Simulation summary

| Compound | Space group | Functional | ΔEf [eV per atom] |
|---|---|---|---|
| La5BiS4 | C2/m | r2SCAN+rVV10 | -2.17 |
| Ir4Si5 | P-4c2 | DFT-r2SCAN | -0.68 |
| FeTa2S6 | C2/m | r2SCAN+rVV10 | -0.94 |
| gold molybdenum telluride AuMo6Te6 | No. 12 | r2SCAN+rVV10 | -0.21 |
| NaTl2ScCl6 | P21/c | r2SCAN+rVV10 | -1.96 |
| BaCm2Si3O10 | No. 11 | DFT-r2SCAN | -3.32 |
| hafnium titanium palladium antimonide HfTi2Pd4Sb4 | No. 121 | DFT-r2SCAN | -0.68 |
| sodium calcium protactinium sulfide Na2CaPaS4 | No. 10 | DFT-r2SCAN | -1.92 |
| rubidium yttrium neptunium selenide Rb2Y2NpSe6 | No. 12 | r2SCAN+rVV10 | -1.92 |
| Cs2LiLuAs2 | Ibam | r2SCAN+rVV10 | -0.98 |
| yttrium rhodium germanide YRhGe2 | No. 71 | DFT-r2SCAN | -0.90 |
| VW2Mo2 intermetallic | No. 12 | DFT-r2SCAN | -0.07 |
| tantalum nickel selenide TaNi2Se3 | No. 11 | r2SCAN+rVV10 | -0.60 |
| La5CO4 | Immm | DFT-r2SCAN | -2.52 |
| SrMg3Cu2 | P6/mmm | DFT-r2SCAN | -0.06 |
| MgAg2Ga6 intermetallic | No. 14 | DFT-r2SCAN | 0.05 |